First-principles data

## normal spinel manganese gallate
HSE06 results
HSE06-calculated position of the strongest infrared absorption line: 388 cm^-1
HSE06 integrated intensity of the strongest infrared band: 2626 km/mol per formula unit
total IR intensity per unit volume (HSE06): 59.03 km/mol per Å³
HSE06 IR intensity ratio I_max/ΣI: 59 %
frequency of the highest optical mode at Γ calculated with the HSE06 hybrid functional, neglecting LO–TO splitting: 712 cm^-1

## trigonal BiCoTeO6 (P-31c, no. 163)
r2SCAN+U results
bulk modulus B_0: 160 GPa

## monoclinic ordered Cd0.375Zn0.625Br2(1 0 0) slab (C2, no. 5)
r2SCAN+rVV10 results
E_surf: 0.24 J/m²

## hexagonal Hf2BeGeTe (P-6m2, no. 187)
r2SCAN+rVV10, quasi-harmonic to first order results
r2SCAN-calculated average linear thermal expansivity at room temperature: 8.4 ppm/°C
average linear thermal expansion coefficient from 300 to 1000 K calculated with r2SCAN: 9.1 ppm/°C
average Grüneisen parameter at room temperature (r2SCAN): 1.53
thermal pressure coefficient αK_T at room temperature calculated with r²SCAN: 3.10 MPa/K
linear thermal expansion coefficient along the a axis at room temperature (r2SCAN): 7.3 ppm/°C
r2SCAN b-axis CTE at room temperature: 7.3 ppm/°C

## cubic La3Ga3Cr2O12 (Ia-3d, no. 230)
r2SCAN+U results
total magnetic moment per atom: 0.00 Bohr magnetons per atom

## monoclinic BaS7 (C2, no. 5)
r2SCAN results
cell volume per atom: 28.8 Å3/atom

## W2ReB6 (Cmcm)
r2SCAN results
shear modulus: 275 GPa
elastic modulus (E): 646 GPa

## hexagonal Ca4BiO3 (P63/mmc, no. 194)
r2SCAN results
ΔR between polarizations at 633 nm: 34 points

## tetragonal LaNiSb2 (P4/nmm, no. 129)
r2SCAN results
ρ: 7.43 g/cm3
decomposition energy (negative if stable): 43 meV/atom
cohesion energy: 4.27 eV per atom
electronic DOS g(E_F): 0.66 per eV per atom

## hexagonal Pd2Ge (P-62m)
r2SCAN, for the best-conducting or the mean polarisation results
remark: above a zero of ε1 at 1.05 eV that is too damped to count
energy of the lowest-lying plasmon mode for the most conducting or the mean polarization: 15.90 eV

## trigonal Y2TaC2 (P-3m1, no. 164)
r2SCAN+D4 results
heat of formation: -0.56 eV per atom

## hexagonal ordered WSe1.5S0.5 (P63/mmc, no. 194), temperature: 300
r2SCAN+rVV10 results
κ_ph ∥ c (300 K, BTE, r2SCAN): 2.64 W/m·K

## hexagonal LiMo3N4 (P63/mmc, no. 194)
r2SCAN results
bulk modulus B_0: 239 GPa

## monoclinic Li5Ni4GaTi2O12 (C2, no. 5)
r2SCAN results
bulk modulus B_0: 159 GPa

## orthorhombic CaSc2O3 (Immm, no. 71)
r2SCAN results
bulk modulus B_0: 164 GPa

## LuScBr4Cl2 (C2/m)
r2SCAN+rVV10 results
shear modulus: 12 GPa
elastic modulus (E): 31 GPa

## tetragonal Li2WSiN4(2 1 3) slab (I-4, no. 82)
r2SCAN results
E_surf: 1.72 J/m²

## monoclinic Te8S (C2, no. 5), temperature: 600, bands: hse06, carriers: holes, doping: 19
AMSET without the carriers' screening of phonons (r2SCAN's bands fitted to HSE06's, with spin-orbit coupling) results
S (AMSET, p = 10¹⁹ cm⁻³, T = 600 K): 343 μV K⁻¹

## trigonal TlBaPbBiAsF5 (P3m1, no. 156)
rev-vdW-DF2 results
heat of formation: -2.24 eV per atom

## orthorhombic MgGeN2 (Pna21), temperature: 300
r2SCAN results
largest eigenvalue of κ_lat (r2SCAN, phonon BTE, T = 300 K): 67.63 W/m·K
direction-averaged phonon thermal conductivity of the isotopically pure crystal at room temperature from the Boltzmann transport equation with r2SCAN: 72.30 W/m·K
τ_4ph⁻¹/τ_tot⁻¹ for heat-carrying modes (r2SCAN-BTE, T = 300 K): 1.8 %
phonon mean free path at 50% cumulative lattice thermal conductivity at room temperature (BTE, r2SCAN): 281.9 nm
κ_ph,a (300 K, r2SCAN BTE): 62.66 W/m·K
lattice thermal conductivity along the b axis at room temperature (BTE, r2SCAN): 66.20 W/m·K

## Gd2Po2O7 (Fd-3m)
r2SCAN results
ρ: 8.58 g/cm3
decomposition energy (negative if stable): 62 meV/atom
cohesion energy: 5.17 eV per atom

## orthorhombic V7WO16 (Fmmm, no. 69)
r2SCAN results
bulk modulus B_0: 238 GPa

## triclinic PbBi6O12(1 -1 0) slab (P-1, no. 2)
r2SCAN results
remark: perhaps lowered by a distortion
E_surf: 0.41 J/m²

## Sr4Al2Ir2SbAsO6 (Pc)
r2SCAN results
ρ: 6.85 g/cm3
decomposition energy (negative if stable): 54 meV/atom
cohesion energy: 5.55 eV per atom
electronic DOS g(E_F): 0.18 per eV per atom

## tetragonal Hg2CdZnTe4 (I-42m, no. 121), temperature: 300
derived from AMSET without the carriers' screening of phonons (r2SCAN's bands fitted to HSE06's, with spin-orbit coupling), and from the phonons' Boltzmann equation (r2SCAN+rVV10) results
maximum p-type thermoelectric figure of merit at 600 K (κ_L scaled from 300 K): 1.02

## La2Se3O10 (C2/c), temperature: 300
Boltzmann equation in PET-MAD, on a structure that the potential relaxed and DFT didn't results
κ_C/(κ_P + κ_C) at room temperature (phonon BTE, ML potential): 39.03 %
fraction of the scattering of heat-carrying phonons arising from four-phonon (4ph) processes at room temperature in a Boltzmann transport calculation with a machine learning interatomic potential (MLIP): 24.2 %
phonon mean free path at 50% cumulative lattice thermal conductivity at room temperature (BTE, machine-learning potential): 3.5 nm
a-axis lattice thermal conductivity at room temperature (BTE, machine-learned potential): 0.69 W/m·K
κ_lat along the b axis at room temperature from the phonon Boltzmann equation with a machine-learned potential: 1.04 W/m·K
MLIP-based BTE lattice thermal conductivity along c at room temperature: 0.82 W/m·K

## MgPdCu2AuBi (Cm)
r2SCAN results
total magnetic moment per atom: 0.00 Bohr magnetons per atom

## LiYVWO6 (P21)
r2SCAN+U results
ρ: 6.27 g/cm3
decomposition energy (negative if stable): 38 meV/atom

## monoclinic MgCd2PI3 (Pm, no. 6)
r2SCAN+rVV10 results
cell volume per atom: 35.2 Å3/atom

## tetragonal GeSi6Se12S2 (I-4, no. 82)
r2SCAN results
shear modulus: 3 GPa
elastic modulus (E): 7 GPa

## cubic InPa3N6 (Ia-3, no. 206)
r2SCANh results
computed band gap E_g: 1.22 eV

## rhombohedral B6TeO12 (R-3, no. 148)
HSE06 results
computed minimum direct band gap: 5.76 eV